Formula	Case	Functional	Remark	O 1s XPS binding energy shift (initial-state approximation) referenced to the mean of all O sites in the defect-free film [eV]	Initial-state O 1s core-level shift (CLS) from the same atom's binding energy in the pristine structure [eV]
amorphous InGaZnO4	O atom (bonded to 1 In and 2 Ga; to 3 Ga without the defect; 2.56 Å from the defect) at interstitial H (charge -1; as H on metal; nearest metals Ga at 1.5 Å, Zn at 2.3 Å, Ga at 2.5 Å, Ga at 2.9 Å and Zn at 3.0 Å)	DFT-r2SCAN	not checked against measurements; a learned potential made the glass; the structure isn't a minimum in HSE06; usually not the lowest form at this charge; without the cell's charged background, about 0.2 eV higher per unit of positive charge; with the core hole its sign may differ	-0.26	-0.31